Simulation summary

Pd13Ga2 (P-1)
functional: DFT-r2SCAN
r2SCAN-calculated hydrogen adsorption energy ΔE_H: -0.69 eV
r2SCAN-calculated sulfur adsorption energy ΔE_S: -1.85 eV
E$_{ads}$(H) − E$_{ads}$(S) (r2SCAN): 1.17 eV

Rb2AgVTe4 (Fddd), (001) surface
functional: DFT-r2SCAN
r2SCAN-calculated hydrogen adsorption energy ΔE_H: 0.514 eV

diniobium carbide (P$\bar{3}$m1, trigonal), (0001) face, slab: large
functional: DFT-r2SCAN
r2SCAN-calculated hydrogen adsorption energy ΔE_H: -1.35 eV
r2SCAN-calculated chlorine adsorption energy ΔE_Cl: -2.88 eV
E$_{ads}$(H) − E$_{ads}$(Cl) (r2SCAN): 1.53 eV

Hf5Sn4 (P63/mcm), (10-10) surface
functional: DFT-r2SCAN
r2SCAN-calculated hydrogen adsorption energy ΔE_H: -1.31 eV

Zn$_2$Ni$_3$SbO$_8$ (P4$_3$32, cubic), (1 0 0) face, slab: large
functional: DFT-r2SCAN
r2SCAN-calculated hydrogen adsorption energy ΔE_H: -1.10 eV
r2SCAN-calculated sulfur adsorption energy ΔE_S: 0.66 eV
E$_{ads}$(H) − E$_{ads}$(S) (r2SCAN): -1.76 eV

cobalt niobium selenide (CoNb$_4$Se$_8$) (P6$_3$/mmc, hexagonal), (0001) face
functional: DFT-r2SCAN
r2SCAN-calculated hydrogen adsorption energy ΔE_H: 0.13 eV
energy of adsorption of OH (r²SCAN meta-GGA): -0.446 eV
ΔE(H*) − ΔE(OH*) computed with r2SCAN: 0.58 eV

zirconium cobalt arsenide (Zr$_2$CoAs) (P2$_1$/m, monoclinic), (1 0 $\bar{1}$) face
functional: DFT-r2SCAN
r2SCAN-calculated hydrogen adsorption energy ΔE_H: -0.93 eV

CuSb3 (R-3m), (0001) surface
functional: DFT-r2SCAN
r2SCAN-calculated hydrogen adsorption energy ΔE_H: 0.37 eV
energy of adsorption of OOH (r²SCAN meta-GGA): 3.831 eV
ΔE(H*) − ΔE(OOH*) computed with r2SCAN: -3.46 eV

tungsten digermanide (I4/mmm, tetragonal), (0 0 1) face, slab: large
functional: DFT-r2SCAN
r2SCAN-calculated hydrogen adsorption energy ΔE_H: -0.25 eV
r2SCAN-calculated nitrogen adsorption energy ΔE_N: -0.82 eV
E$_{ads}$(H) − E$_{ads}$(N) (r2SCAN): 0.569 eV

hcp cobalt, (0001) face
functional: DFT-r2SCAN
r2SCAN-calculated hydrogen adsorption energy ΔE_H: -0.594 eV

manganese iron germanide (Mn$_3$FeGe$_2$) (Amm2, orthorhombic), (1 0 0) face, slab: large
functional: DFT-r2SCAN
r2SCAN-calculated hydrogen adsorption energy ΔE_H: -0.178 eV
energy of adsorption of CO (r²SCAN meta-GGA): -1.19 eV
ΔE(H*) − ΔE(CO*) computed with r2SCAN: 1.01 eV

Zr$_4$CN$_3$ (R$\bar{3}$m, rhombohedral), (01$\bar{1}$8) face
functional: DFT-r2SCAN
r2SCAN-calculated hydrogen adsorption energy ΔE_H: -0.30 eV
r2SCAN-calculated nitrogen adsorption energy ΔE_N: -0.45 eV
E$_{ads}$(H) − E$_{ads}$(N) (r2SCAN): 0.15 eV

thorium cobalt germanide (ThCo$_2$Ge$_2$) (I4/mmm, tetragonal), (1 0 3) face
functional: DFT-r2SCAN
r2SCAN-calculated hydrogen adsorption energy ΔE_H: -0.21 eV
r2SCAN-calculated oxygen adsorption energy ΔE_O: -1.45 eV
E$_{ads}$(H) − E$_{ads}$(O) (r2SCAN): 1.23 eV

nickel palladium silicide (NiPdSi) (P$\bar{6}$2m, hexagonal), (11$\bar{2}$1) face
functional: DFT-r2SCAN
r2SCAN-calculated hydrogen adsorption energy ΔE_H: -0.74 eV
r2SCAN-calculated sulfur adsorption energy ΔE_S: -1.72 eV
E$_{ads}$(H) − E$_{ads}$(S) (r2SCAN): 0.98 eV

La$_2$Mn$_2$Si$_2$C (C2/m, monoclinic), (0 0 1) face, slab: large
functional: DFT-r2SCAN
r2SCAN-calculated hydrogen adsorption energy ΔE_H: -0.42 eV
r2SCAN-calculated nitrogen adsorption energy ΔE_N: -0.59 eV
E$_{ads}$(H) − E$_{ads}$(N) (r2SCAN): 0.17 eV

half-Heusler MgCuSb (F-43m), (110) surface
functional: DFT-r2SCAN
r2SCAN-calculated hydrogen adsorption energy ΔE_H: -0.412 eV